compound	case	functional	remark	result
Si(100)-(2×1), with one H on each dimer atom	reaction Si-H* + Hf(MeCp)2Me(OMe) → Si-Hf(MeCp)2(OMe)* + CH4 (ligand exchange on a hydrogen-ended surface), 1.18 nm² cell	rev-vdW-DF2//r2SCAN+rVV10	not checked against measurements; includes a rearrangement after desorption	overall barrier height, largest energy difference between any state and a later, higher one, counting desorption 1.27 eV
InGaZnO4 in the amorphous state	Zn atom (neighbours O at 1.84, 1.90 and 1.94 Å; nearest metal Ga at 2.76 Å; 2.76 Å from the defect) at an O vacancy (charge +2; the missing O was bonded to 1 Ga and 2 Zn; nearest metals Zn at 2.6 Å, Zn at 2.8 Å, Zn at 2.9 Å, Ga at 2.9 Å and Ga at 3.5 Å)	HSE06 ΔSCF on r2SCAN geometries	not checked against measurements; a learned potential made the glass; without the cell's charged background, about 0.2 eV higher per unit of positive charge	ΔBE(Zn 2p) relative to the Zn mean in the defect-free film 1.17 eV
inward diffusion of C at the Rh(111) surface	1.8 C atoms/nm², from its most stable site on the surface to that up to 2.15 Å deep	r2SCAN+rVV10 on rescaled rev-vdW-DF2 geometries	the slab may have a lower magnetic state	overall barrier height excluding zero-point energy 1.13 eV
wurtzite AlN with La on 16.7% of the cation sites	(0001) film at 0% biaxial strain, one quasi-random Al40La8N48 cell, uniform polarization reversal through the layered hexagonal structure	LDA	the same calculation in r2SCAN+rVV10 missed its lab check; real films switch at far lower fields	intrinsic coercive field from max. dE/dP along the path, forward switching 40.8 MV/cm; intrinsic coercive field for backward switching, from the steepest slope of the energy path 39.2 MV/cm
TiN(111) bearing a full monolayer of O on the next N sites, one third of them capped with H, vs. amorphous SiO2 at 4.1 OH/nm²	initial uptake of (ethylcyclopentadienyl)(pyrrolyl)ruthenium with no inhibitor, precursor partial pressure 10 Pa	transition-state theory on rev-vdW-DF2//r2SCAN+rVV10 (no better than guessing on published processes)	this method missed its lab check on sticking probabilities; first steps on ideal surfaces, not a film's selectivity; one patch of a glass that a learned potential made; the limits are for a further step that takes 1 s or no time; the slab has a lower form; this approach missed its lab check on selectivity; uptake on SiO2 is rough; uptake on oxidised TiN may be too high	lower limit of the base-10 logarithm of the rate of uptake on oxidised TiN relative to that on SiO2 at 150 °C -10.8; upper limit of log10 of the uptake rate on oxidized TiN over that on SiO2 at 150 °C -3.9
the aqueous cleavage of the W-O bond of WO2(OH)-OWO2OH (a cluster model of WO3) by H2SO4	3 further explicit waters, etchant at 1 mol/L, its parts already together, a path on which the metal first binds the new group	LC-ωPBE-D3(BJ)/SMD//B3LYP-D4	this method missed its lab check; includes the metal's uptake of water; the metal may hold too few waters; forms with a further bridge, which can be much lower, were left out	relative free energy of the product complex (PC) at 25 °C, with the sum of the isolated reactants set to zero 3.6 kJ/mol
H2* + Cl* → HCl* + H* on the aluminum-terminated (110) surface of Al3Ti	-	rev-vdW-DF2	this method missed its lab check; DFT didn't follow the whole path	activation energy relative to the separately adsorbed reactants 1.28 eV
gaseous Ir(CO)⁻	singlet, anion of: carbonyliridium	ωB97X-D3(BJ)	-	d(Ir–C) 1.717 Å